DFT results

r2SCAN run on NaSrHfSbO6 (F-43m, cubic) finished: ρ_calc = 6.49 g/cm3, decomposition energy (negative if stable) = 9 meV/atom, cohesive energy = 5.59 eV atom⁻¹